DFT results

Calculations on Sn₂SiGeO₈ (No. 71) with r2SCAN meta-GGA yield a density of 6.266 g cm⁻³ and a nearest-neighbor distance averaged over all atoms of 1.859 Å. Calculations on Zr₃TaS₈ (No. 10) with r²SCAN+D3(BJ) yield a density of 4.530 g cm⁻³, a nearest-neighbor distance averaged over all atoms of 2.514 Å, an a of 5.855 Å, a cell parameter along the b axis of 3.579 Å, a unit cell dimension c of 12.44 Å and a conventional unit-cell parameter β of 90.04 °.